{"formula": "Cs2TiP2", "sg": "Ibam", "case": "Nb substituting for Ti, 1 in 6", "xc": "DFT-PBEsol", "ΔE_sub [eV]": 0.92}
{"formula": "(010) orthorhombic Ti2ScN2 surface", "sg": "Immm, #71", "case": "6.2 Å film", "xc": "DFT (LDA)", "density of states N(E) averaged over approximately EF ± 0.2 eV [states/eV per atom]": 0.643}
{"formula": "hexagonal AuLaAs", "sg": "P6_3/mmc, #194", "case": "Si-on-As substitution, 1 in 8", "xc": "mBEEF", "density of states N(E) averaged over approximately EF ± 0.4 eV [states/eV per atom]": 0.607}
{"formula": "tetragonal Ag4YLa5", "sg": "P4/mmm, #123", "xc": "DFT (r2SCAN)", "formation energy per atom [eV per atom]": -0.20}